Q: What does PET-OMat-S (machine-learned potential) give for orthorhombic WMoNi5Ir [Amm2, no. 38]?
A: The G_VRH is 96.85 GPa, the VRH Young's modulus is 256.7 GPa, the Voigt-Reuss-Hill Poisson ratio ν_VRH is 0.326, the longitudinal acoustic velocity (polycrystalline average) is 5.411 km s⁻¹, the polycrystalline transverse sound velocity is 2.752 km s⁻¹ and the elastic Debye temperature θ_D is 396.4 K.

Task: estimate the PBE result for tetragonal SnPbSi6 [P-42m, no. 111] (remark: doubtful).
Answer: G_VRH 39.36 GPa, VRH Young's modulus 98.46 GPa, elastic stiffness coefficient c11 103.7 GPa, elastic stiffness coefficient c12 50.30 GPa, elastic stiffness coefficient c13 43.58 GPa and elastic stiffness coefficient c33 110.4 GPa

Q: What does PET-MAD-S 1.6+D3(BJ) (machine-learned potential) give for trigonal HfZr2S3Se3 [P3m1, no. 156]?
A: The G_VRH is 23.68 GPa, the VRH Young's modulus is 58.44 GPa, the elastic stiffness coefficient c11 is 127.1 GPa, the elastic stiffness coefficient c12 is 24.10 GPa, the elastic stiffness coefficient c13 is 10.46 GPa and the elastic stiffness coefficient c33 is 39.48 GPa.

Task: estimate the MACE-MPA-0 (machine-learned potential) result for cubic TaNb [Pm-3m, no. 221].
Answer: G_VRH 20.14 GPa, VRH Young's modulus 58.17 GPa, elastic stiffness coefficient c11 230.2 GPa, elastic stiffness coefficient c12 145.8 GPa, elastic stiffness coefficient c44 11.65 GPa and Voigt-Reuss-Hill Poisson ratio ν_VRH 0.444

Q: What does PBE+D3(BJ) give for trigonal Ga2SeS [P-3m1, no. 164]?
A: The G_VRH is 20.15 GPa, the VRH Young's modulus is 50.13 GPa, the elastic stiffness coefficient c11 is 100.7 GPa, the elastic stiffness coefficient c12 is 25.77 GPa and the elastic stiffness coefficient c13 is 9.94 GPa.

Q: What does PBE+D3(BJ) give for In3GaTe4 [Pm]?
A: The G_VRH is 14.63 GPa, the VRH Young's modulus is 36.62 GPa and the Voigt-Reuss-Hill Poisson ratio ν_VRH is 0.251.

Task: estimate the LDA result for tetragonal In2AsSb [P-4m2, no. 115].
Answer: G_VRH 24.59 GPa, VRH Young's modulus 63.75 GPa, elastic stiffness coefficient c11 89.93 GPa, elastic stiffness coefficient c12 25.46 GPa, elastic stiffness coefficient c13 41.06 GPa and elastic stiffness coefficient c33 74.36 GPa

Task: estimate the PET-OMAD-S (machine-learned potential) result for monoclinic VTi3Si3Ge [Pm, no. 6].
Answer: G_VRH 51.04 GPa, VRH Young's modulus 135.5 GPa, Voigt-Reuss-Hill Poisson ratio ν_VRH 0.327, longitudinal acoustic velocity (polycrystalline average) 6.220 km s⁻¹, polycrystalline transverse sound velocity 3.151 km s⁻¹ and elastic Debye temperature θ_D 434.4 K